formula, space group, system, theory, remark, result
a-MoO3 with 4.1 OH/nm² (Mo native oxide model), -, "inhibitor layer of trimethoxy(propyl)silane (bound by Si(nPr)(OMe)3 → SiC5H13O2* + CH3O*), lateral cell area: 1.46 nm²", HSE06-D3(BJ)//r²SCAN+rVV10, r2SCAN+rVV10 missed its lab check on layers' densities and losses; one patch of a glass that a learned potential made; the reference surface relaxed to a lower form, reaction energy per added molecule (from 0 to 0.7 per nm²) -1.04 eV
sinoite (N2OSi2), -, "hydrogen in an interstitial position complexed with a vacant oxygen site (H(i)–Va(O)), C1 geometry, q = -1", RPBE at r²SCAN's lattice, -, bond length H-Si (at the defect) 1.550 Å
"interstitial Cu impurity in hydrogenated silicon carbonitride dielectric (amorphous SiCN:H, [H] = 21 at.%)", -, "charge state q = +1, electron chemical potential at midgap, average over the cells' most stable sites", r²SCAN, not checked against measurements; the glass is a bond-switching model; the guest binds to a flaw of the glass in some cells; the glass settled further in some cells, solution energy (against bulk Cu) 1.18 eV; solution energy (against a free Cu atom) -2.72 eV
Si-O bond-breaking step in wet etching of low-k SiCOH (modeled by the Si(CH3)3-OSiH3 cluster) by HF in water, -, "microsolvated by 3 extra waters, 1 mol/L etchant, associative route", LC-ωPBE-D3(BJ)/SMD//B3LYP-D4, this method missed its lab check, "Gibbs energy of the reactant complex relative to the separated reactants (25 °C) 29.1 kJ/mol; Gibbs energy of the intermediate relative to the separated reactants (adduct, 25 °C) 111.0 kJ/mol; Gibbs energy of the product complex relative to the separated reactants (25 °C) 22.4 kJ/mol"
Al(C2H5)3Cl dissociation into Al(C2H5)2Cl and C2H5 on the Al-terminated (110) surface of γ-TiAl, -, -, RPBE//rev-vdW-DF2, "only an estimate, as no saddle converged", activation barrier from the adsorbed reactant 0.38 eV
vapor-phase conversion of HfCl4 and AlI3 into HfCl3I and AlClI2 by exchange of ligands, -, -, collision-limit rate theory on CCSD(T)//ωB97X-D3(BJ), "not checked against measurements; no saddle was found, and the real rate may be far lower", "log10 of an upper bound on the rate constant in cm³ molecule⁻¹ s⁻¹ (100 °C, high-pressure limit) -9.9; log10 of an upper bound on the rate constant in cm³ molecule⁻¹ s⁻¹ (200 °C, high-pressure limit) -9.8; log10 of an upper bound on the rate constant in cm³ molecule⁻¹ s⁻¹ (300 °C, high-pressure limit) -9.8; log10 of an upper bound on the rate constant in cm³ molecule⁻¹ s⁻¹ (400 °C, high-pressure limit) -9.7"
CCHCHC adsorbed on Ir(111) with an O precoverage of 5.8 nm⁻², -, simulation cell of 1.03 nm² in the surface plane, r²SCAN+rVV10//rev-vdW-DF2, the same calculation in rev-vdW-DF2 missed its lab check on clean surfaces, formation energy (against CH4(g) and H2(g)) 5.13 eV; change in adsorption energy from the clean surface (positive if weaker) 1.05 eV
"β-Si3N4(0001) (6.0 NH2/nm², 6.0 NH/nm²)", -, "O atom (in C10H14IrO4; bonded to C and Ir; one of 4 alike) of the adsorbed product of the step N-H* + Ir(acac)3 → N-Ir(acac)2* + Hacac, surface coverage 0.67 nm⁻²", HSE06 ΔSCF on r²SCAN+rVV10 geometries, "not checked against measurements; the product may have lower forms; less sure, as electrons probably drifted into a level that the hole pulls down", core-level O 1s binding-energy shift (relative to O bonded to C and Ir in gaseous Ir(acac)3) -0.89 eV
4H-CSi, -, "boron in an interstitial position (B(i)), total spin moment of 1 μB in the +2 charge state and 0 μB in the +1 charge state", HISS, -, mass-weighted displacement ΔQ between the charge states (+2/+1) 1.03 amu^½ Å; largest displacement of an atom between the charge states (+2/+1) 0.17 Å
"Si nitride Si-N bond cleavage by NH2O⁻ (Si(NHSiH3)2F-NHSiH3 cluster, aqueous phase)", -, "microsolvated by 3 extra waters, 1 mol/L etchant, associative route", ωB97M-V/SMD//B3LYP-D4, this method missed its lab check, "Gibbs energy of the reactant complex relative to the separated reactants (25 °C) 16.2 kJ/mol; Gibbs energy of the first intermediate relative to the separated reactants (adduct, 25 °C) -26.8 kJ/mol; Gibbs energy of the second intermediate relative to the separated reactants (adduct, 25 °C) 22.4 kJ/mol; Gibbs energy of the third transition state relative to the separated reactants (Si-N breaks, 25 °C) 32.9 kJ/mol; Gibbs energy of the product complex relative to the separated reactants (25 °C) -55.6 kJ/mol"
vapor-phase conversion of WOF4 and Al(CH3)3 into WO(CH3)F3 and Al(CH3)2F by exchange of ligands, -, -, PBE0-D3(BJ)//ωB97X-D3(BJ), not checked against measurements, "transition-state enthalpy at 298 K (relative to the separated reactants, singlet path, step 2 of 2) -38.0 kJ/mol"
monoclinic HfO2, P21/c, "Mg on Hf's site next to interstitial Cu, in its lowest form at each charge", DD-r²SCAN, not checked against measurements, "lowest principal value of the elastic dipole (positive if it expands the crystal) (charge -1, Fermi level at the valence band top) 2.4 eV; middle principal value of the elastic dipole (positive if it expands the crystal) (charge -1, Fermi level at the valence band top) 5.4 eV; highest principal value of the elastic dipole (positive if it expands the crystal) (charge -1, Fermi level at the valence band top) 10.6 eV"
gas-phase ion-pair formation e⁻ + Si(NMe2)3 → Si(NMe2)2⁺ + NMe2⁻ + e⁻, -, -, r²SCAN-D4//ωB97X-D3(BJ), not checked against measurements, thermochemical threshold energy at 0 K 8.86 eV
regular Si-Si bond with added H and OH near the interface of nitrided SiO2 on Si(001), -, "d_int = 1.2 Å (in Si, from interface #1)", r²SCAN, one site in one model; one charge is only metastable; a lower structure may be missing; includes a wider rearrangement of the stack; the same calculation in HSE06 missed its lab check, transition level above valence band of Si (+2/0) -0.82 eV; transition level above valence band of Si (+1/0) -2.35 eV
gas-phase dissociation GeMe3(NEt2) → GeMe2(NEt2) + CH3, -, -, ωB97M-V//ωB97X-D3(BJ), not checked against measurements, bond dissociation energy at 0 K 3.29 eV
underdense amorphous InGaZnO4 of density 5.53 g/cm³, -, "O atom (bonded to 2 In and 1 Zn at 1.91 to 2.08 Å), pristine, quenched model 2", r²SCAN, such values missed their lab check; a learned potential made the glass, quadrupole coupling C_Q of ¹⁷O 4.65 MHz; field-gradient asymmetry η 0.61
reaction AlH2(acac)* → AlH2* + acac* on Al-terminated θ-CuAl2(001), -, acac: acetylacetonate, optB88-vdW//rev-vdW-DF2, this method puts whole depositions too far uphill; the surface itself rearranges, reaction energy (each species adsorbed separately) 0.29 eV
Te-I, -, substitutional boron dopant (B(Te)), DD-RSH-CAM, "an unsure finite-size correction; spin-orbit coupling matters here, and is left out; a charge may not be stable; this method missed its lab check", transition level above valence band (-1/-3) 0.28 eV; transition level below conduction band (-1/-3) 0.16 eV
isolated neutral Ar–Rh atom pair, -, "lowest electronic state found, classical scattering, repulsive part of the potential, vs. center-of-mass energy", scalar-relativistic LDA, not checked against measurements, momentum-transfer cross section (at 100 eV) 3.78 Å²; momentum-transfer cross section (at 300 eV) 2.37 Å²; momentum-transfer cross section (at 1000 eV) 1.28 Å²; momentum-transfer cross section (at 3000 eV) 0.627 Å²
B/Mo(111) adlayer system with atomic B, -, simulation cell of 1.2 nm² in the surface plane, rev-vdW-DF2, lies above a mixture of thinner and denser layers in rev-vdW-DF2, "mean formation energy per adsorbate (3.3 per nm², against BH3(g) and H2(g)) -1.76 eV; mean formation energy per adsorbate (4.2 per nm², against BH3(g) and H2(g)) -1.77 eV; mean formation energy per adsorbate (5.8 per nm², against BH3(g) and H2(g)) -1.71 eV"
gas-phase reaction Co(dmap)2 + H2O → Co(OH)(dmap) + Hdmap, -, dmap: 1-dimethylamino-2-propoxo, PBE0-D3(BJ), not checked against measurements, reaction enthalpy at 298 K 73.7 kJ/mol; reaction entropy at 298 K and 1 bar 92 J/(mol K)
"amorphous mixed oxide of indium, gallium and zinc in the atomic proportions 5:1:3", -, "In atom (bonded to 5 O; to 6 O without the defect; 2.35 Å from the defect) at an O vacancy holding two H (charge +2; as one H on metal and a hydroxyl; the missing O was bonded to 3 In and 1 Ga; nearest metals Ga at 1.8 Å, In at 2.3 Å, In at 2.3 Å, In at 2.3 Å and In at 3.5 Å)", r²SCAN, "not checked against measurements; a learned potential made the glass; without the cell's charged background, about 0.2 eV higher per unit of positive charge; with the core hole its sign may differ", initial-state In 1s binding-energy shift (relative to its element's mean in the defect-free film) 0.49 eV; initial-state In 1s binding-energy shift (relative to the same atom without the defect) 0.26 eV
fluorinated silicate glass (SiOF) containing 7 at.% F (Si36F8O68 cell), -, "reaction Si-F + HF → Si-F + HF of one molecule with one Si-F bond, at one 1.58 Å bond picked as typical, with the attacked Si bonded to F at 1.58, O at 1.60, O at 1.61 and O at 1.61 Å, and the leaving F to 1 Si, at the transition state", r²SCAN+rVV10, the glass is a bond-switching model, Bader charge of the attacked Si 3.28 e; Bader charge of the leaving F -0.81 e; Bader charge of the molecule's F -0.80 e; Bader charge of the transferred H 0.74 e
bare RuAl(110), -, "surface Ru atom (bonded to 6 Al and 4 Ru, and to C and O of the adsorbate; 0.1 Å above the adsorbate-free surface's top heavy atom) beside intact adsorbed CF3COOH, coverage 1.00 per nm²", r²SCAN ΔSCF on r²SCAN+rVV10 geometries, "its lab check passed, but had no case like this; its calibration, in a metal, may not carry over", "core-level Ru 3d5/2 binding energy (from the Fermi level, calibrated to one measured line) 279.20 eV"
Si(111)–CH3 (one Si–CH3 bond on each surface Si), -, "F atom (in BF2; bonded to B; one of 2 alike) of reacted BF3 (split into CH3BF2 (with CH3 from the slab, with no bond to the surface) and F (on Si)), surface coverage 0.87 nm⁻²", HSE06 ΔSCF on r²SCAN+rVV10 geometries, "its lab check passed, but had no case like this; other products may be lower", "core-level F 1s binding energy (from the vacuum level of the adsorbate-free surface, calibrated to one measured line) 691.78 eV"
"(111) face of TiN with a full O adlayer, one-third H-capped, occupying the positions of the missing next N layer", -, "C atom (in CH3O3S, which has no bond to the surface; bonded to 3 H and S) of reacted MeSO3H (split into CH3O3S (with no bond to the surface) and H (on O)), surface coverage 1.08 nm⁻²", RPBE ΔSCF on r²SCAN+rVV10 geometries, "not checked against measurements; an idealized termination; other products may be lower; the hole is probably overscreened in this small cell; a charge-transfer final state, so the main line may lie higher", "core-level C 1s binding-energy shift (relative to C bonded to 3 H and S in gaseous MeSO3H, after adding the adsorbate-free surface's work function) -2.31 eV"
amorphous indium gallium oxide with an atomic In:Ga ratio of 1:1, -, "Ga atom (neighbours O at 1.85, 1.87 and 1.88 Å; H at 1.54 Å; nearest metal Ga at 3.00 Å; 1.54 Å from the defect) at an O vacancy holding one H (charge -1; as H on metal; the missing O was bonded to 2 In and 1 Ga; nearest metals In at 1.8 Å, In at 2.1 Å, Ga at 2.1 Å, In at 3.7 Å and Ga at 3.7 Å)", HSE06 ΔSCF on r²SCAN geometries, "not checked against measurements; a learned potential made the glass; metals trap two of the electrons, and in HSE06 such forms are almost never as stable as charge +1; without the cell's charged background, about 0.2 eV higher per unit of positive charge", core-level Ga 2p binding-energy shift (relative to its element's mean in the defect-free film) -0.41 eV
Al2O3, R-3c, "corundum structure, uniaxial strain perpendicular to (10-10), in-plane lattice parameters fixed", HSE06 on r²SCAN geometries, not checked against measurements, ideal strength in uniaxial strain (estimated at r2SCAN's peak strain) 37.6 GPa
parallel bilayer of WSe2 with its upper layer shifted 5/12 of the cell's long diagonal from AbA AbA stacking, -, "under a vertical pressure of 0.5 GPa, sites lettered from the bottom, anions in capitals, AbA BcB is at 1/3", r²SCAN+rVV10, not checked against measurements, energy (enthalpy) relative to AbA BcB stacking 9.90 meV per unit cell; interlayer spacing between the facing atomic planes 3.268 Å; electrostatic potential step (vacuum above minus below) -35.7 mV
gaseous Al(EtCp), -, 10 Pa in N2 diluent (100 Pa), unimolecular rate theory on ωB97M(2)//PBE0-D3(BJ), the same calculation in ωB97M-V missed its lab check on main-group rates, log10 of an upper bound on the total one-step unimolecular decomposition rate in s⁻¹ (100 °C) -23.1; log10 of an upper bound on the total one-step unimolecular decomposition rate in s⁻¹ (200 °C) -14.4; log10 of an upper bound on the total one-step unimolecular decomposition rate in s⁻¹ (300 °C) -8.7; log10 of an upper bound on the total one-step unimolecular decomposition rate in s⁻¹ (400 °C) -4.7; temperature at which an upper bound on the total one-step unimolecular decomposition rate reaches 0.01 s⁻¹ 505 °C
hafnium adatom on a free-standing trigonal-prismatic (2H) MoSe2 monolayer, -, -, HSE, such values missed their lab check, transition level above valence band (+2/+1) -0.14 eV; transition level below conduction band (+2/+1) 2.12 eV; transition level relative to the vacuum level (+2/+1) -5.86 eV
a-TiO2 with a surface OH coverage of 4.1 per nm², -, "reaction Ru(tmm)(CO)3 → Ru(tmm)(CO)2* + CO (Ru(tmm)(CO)3 = tricarbonyl(trimethylenemethane)ruthenium), surface cell area 1.46 nm², p = 10 Pa", transition-state theory on rev-vdW-DF2//r²SCAN+rVV10, this method missed its lab check on sticking probabilities; a lower path may exist; one patch of a glass that a learned potential made; with estimated vibrations, log10 of the rate constant of the reaction from the adsorbed state in s⁻¹ (250 °C) -3.9